Formula & Symmetry & Case & Functional & Remark & Smallest-magnitude principal value of the ²⁷Al hyperfine tensor [MHz] & Principal ²⁷Al hyperfine coupling of second-largest magnitude [MHz] & Aluminum-27 A-tensor principal value with the largest magnitude [MHz] \\
\hline
α-Al2O3 & R-3c & Ge on Al's site next to Hf on Al's site, charge +1, spin 1/2, about C3 symmetry, nucleus: Al with 6 O at 1.83 to 2.05 Å, 2.92 Å from the atom with the most spin, mean of 3 alike & hybrid DFT (HSE06) & this charge is never the stable one; the isotropic part lacks core polarization & -3.22 & -4.47 & -4.88 \\
wurtzite AlN & P63mc & Hf on Al's site next to a vacancy of N, charge -1, spin 1/2, about C1 symmetry, nucleus: Al with 3 N at 1.92 to 1.95 Å, 2.76 Å from the atom with the most spin & hybrid DFT (HSE06) & the isotropic part lacks core polarization & -40.5 & -46.7 & -51.4 \\